DFT results

triclinic Mg4Ag2In3 (P-1) by r²SCAN => permittivity at 633 nm (ε1) -23, permittivity at 633 nm (ε2) 24
Ti5Ru4Zn (P4/mmm) by r²SCAN => electrons per atom (filled shells, Ti 3d) 2.8, band centre from the Fermi level (filled shells, Ti 3d) -2.44 eV, electrons per atom (filled shells, Ru 4d) 7.4, band centre from the Fermi level (filled shells, Ru 4d) -3.01 eV, electrons per atom (filled shells, Zn 3d) 9.9, band centre from the Fermi level (filled shells, Zn 3d) -7.32 eV